DFT results

Rh3InBi2 in P6_3/mcm, hexagonal, spin-orbit: if heavy; Ziman's formula (on r²SCAN's electron-phonon coupling, with PBEsol's spin-orbit correction); d ln ρe-ph/dT at T = 300 K (r2SCAN, SOC-corrected where applicable) 0.342 % per K
Ti2SiTe2 in R-3m, spin-orbit: if heavy; Ziman's formula (on r²SCAN's electron-phonon coupling, with PBEsol's spin-orbit correction); d ln ρe-ph/dT at T = 300 K (r2SCAN, SOC-corrected where applicable) 0.377 % per K
Pt2MoO4 in R-3m, spin-orbit: if heavy; Ziman's formula (on r²SCAN's electron-phonon coupling, with PBEsol's spin-orbit correction); d ln ρe-ph/dT at T = 300 K (r2SCAN, SOC-corrected where applicable) 0.358 % per K
HfSiAs in P4/nmm, tetragonal, spin-orbit: if heavy; Ziman's formula (on r²SCAN's electron-phonon coupling, with PBEsol's spin-orbit correction); d ln ρe-ph/dT at T = 300 K (r2SCAN, SOC-corrected where applicable) 0.376 % per K
Pt3Zn2Ga in Pmmm, orthorhombic, spin-orbit: if heavy; Ziman's formula (on r²SCAN's electron-phonon coupling, with PBEsol's spin-orbit correction); d ln ρe-ph/dT at T = 300 K (r2SCAN, SOC-corrected where applicable) 0.344 % per K
ThRhPd2 in P4/mmm, tetragonal, spin-orbit: if heavy; Ziman's formula (on r²SCAN's electron-phonon coupling, with PBEsol's spin-orbit correction); d ln ρe-ph/dT at T = 300 K (r2SCAN, SOC-corrected where applicable) 0.348 % per K
HfTi2N in Cmmm, orthorhombic, spin-orbit: if heavy; Ziman's formula (on r²SCAN's electron-phonon coupling, with PBEsol's spin-orbit correction); d ln ρe-ph/dT at T = 300 K (r2SCAN, SOC-corrected where applicable) 0.419 % per K
HfTaMoTc in F-43m, cubic, spin-orbit: if heavy; Ziman's formula (on r²SCAN's electron-phonon coupling, with PBEsol's spin-orbit correction); d ln ρe-ph/dT at T = 300 K (r2SCAN, SOC-corrected where applicable) 0.366 % per K
OsIr3Al4 in Im-3m, spin-orbit: if heavy; Ziman's formula (on r²SCAN's electron-phonon coupling, with PBEsol's spin-orbit correction); d ln ρe-ph/dT at T = 300 K (r2SCAN, SOC-corrected where applicable) 0.398 % per K
IrO2 in P42/mnm; Ziman's formula (on r²SCAN's electron-phonon coupling, with PBEsol's spin-orbit correction); d ln ρe-ph/dT at T = 300 K (r2SCAN, SOC-corrected where applicable) 0.562 % per K
TaGeSi in I4mm, tetragonal, spin-orbit: if heavy; Ziman's formula (on r²SCAN's electron-phonon coupling, with PBEsol's spin-orbit correction); d ln ρe-ph/dT at T = 300 K (r2SCAN, SOC-corrected where applicable) 0.383 % per K
Li2PdPt in P-6m2, hexagonal, spin-orbit: if heavy; Ziman's formula (on r²SCAN's electron-phonon coupling, with PBEsol's spin-orbit correction); d ln ρe-ph/dT at T = 300 K (r2SCAN, SOC-corrected where applicable) 0.365 % per K
WP in P-6m2, spin-orbit: if heavy; Ziman's formula (on r²SCAN's electron-phonon coupling, with PBEsol's spin-orbit correction); d ln ρe-ph/dT at T = 300 K (r2SCAN, SOC-corrected where applicable) 0.392 % per K
KAg3Au2 in P6/mmm, hexagonal, spin-orbit: if heavy; Ziman's formula (on r²SCAN's electron-phonon coupling, with PBEsol's spin-orbit correction); d ln ρe-ph/dT at T = 300 K (r2SCAN, SOC-corrected where applicable) 0.340 % per K
ScTe2 in Immm, orthorhombic, spin-orbit: if heavy; Ziman's formula (on r²SCAN's electron-phonon coupling, with PBEsol's spin-orbit correction); d ln ρe-ph/dT at T = 300 K (r2SCAN, SOC-corrected where applicable) 0.351 % per K
Zr2WN2 in I4/mmm, spin-orbit: if heavy; Ziman's formula (on r²SCAN's electron-phonon coupling, with PBEsol's spin-orbit correction); d ln ρe-ph/dT at T = 300 K (r2SCAN, SOC-corrected where applicable) 0.422 % per K